First-principles data

Crystal & Space group & System & Method & Remark & Result \\
\hline
Pd2AlS3 & Cm & - & r²SCAN & - & D(E) averaged from about 0.4 eV below to about 0.4 eV above E$_{F}$ 0.292 states/eV per atom \\
Zr$_{2}$Ti$_{2}$GeSi & P4mm, tetragonal & Al on the Si site, substitution level 1/4 & SOGGA & - & D(E) averaged from about 0.4 eV below to about 0.4 eV above E$_{F}$ 0.872 states/eV per atom \\
intermetallic VMoMn$_{4}$ & F$\bar{4}$3m, cubic & - & HSEsol & - & D(E) averaged from about 0.4 eV below to about 0.4 eV above E$_{F}$ 0.784 states/eV per atom \\
Sb4SeTe5 & Imm2 & neutral Te-on-Sb antisite (site 4 of 4), 30-atom cell & r²SCAN & doubtful: the cells may differ in a second way, such as a distortion that only some of them made, so their differences needn't come from the stated change & D(E) averaged from about 0.4 eV below to about 0.4 eV above E$_{F}$ 0.495 states/eV per atom \\
Cu$_{3}$SbS$_{4}$ & Pmn2$_{1}$, orthorhombic & Hf on the Sb site, substitution level 1/4 & LDA & - & D(E) averaged from about 0.4 eV below to about 0.4 eV above E$_{F}$ 0.352 states/eV per atom \\
ZrRu$_{2}$SiGe & I4mm, tetragonal & - & HISS & - & D(E) averaged from about 0.4 eV below to about 0.4 eV above E$_{F}$ 0.243 states/eV per atom; G$_{H}$ 92.55 GPa; Hill-averaged Young's modulus 242.1 GPa; maximum zone-centre vibrational frequency of the computational cell 456.2 1/cm; mixing energy relative to ZrRu$_{2}$Si$_{2}$ and ZrRu$_{2}$Ge$_{2}$ in the I4/mmm structure -7.130 meV/atom; Poisson's ratio ν$_{H}$ in the Hill approximation 0.308 \\
nickel gold indium antimonide (Ni$_{2}$AuInSb) & P3m1, trigonal & neutral Au monovacancy, periodic cell with 45 atoms & LDA & - & D(E) averaged from about 0.4 eV below to about 0.4 eV above E$_{F}$ 0.469 states/eV per atom \\
intermetallic V$_{2}$Mn$_{3}$Al & P4/mmm, tetragonal & - & GGA-PBEsol & - & D(E) averaged from about 0.4 eV below to about 0.4 eV above E$_{F}$ 0.793 states/eV per atom; spin polarization near the Fermi level -49.43 %; maximum spin magnetic moment on a single atom 0.959 Bohr magnetons \\
D022 TaPd$_{3}$ & - & Be on the Pd site (site 2 of 2), substitution level 1/27 & r²SCAN & - & D(E) averaged from about 0.4 eV below to about 0.4 eV above E$_{F}$ 0.391 states/eV per atom \\
zirconium antimonide (Zr$_{5}$Sb$_{3}$) & P6$_{3}$/mcm, hexagonal & neutral antisite Sb on the Zr sublattice (8-fold site), periodic cell with 48 atoms & r²SCAN & - & D(E) averaged from about 0.4 eV below to about 0.4 eV above E$_{F}$ 0.765 states/eV per atom \\
intermetallic Ta$_{3}$TiCu$_{3}$ & P$\bar{6}$m2, hexagonal & - & r²SCAN & - & D(E) averaged from about 0.4 eV below to about 0.4 eV above E$_{F}$ 0.878 states/eV per atom; G$_{H}$ 85.01 GPa; Hill-averaged Young's modulus 220.9 GPa; mixing energy relative to Ta$_{4}$Cu$_{3}$ and Ti$_{4}$Cu$_{3}$ in the P6/mmm structure 6.274 meV/atom; Poisson's ratio ν$_{H}$ in the Hill approximation 0.299; longitudinal sound velocity v$_{l}$ (polycrystalline) 4.906 km/s \\
Ta6Ru5Rh & C2/m & - & GGA-PBEsol & - & D(E) averaged from about 0.4 eV below to about 0.4 eV above E$_{F}$ 0.633 states/eV per atom \\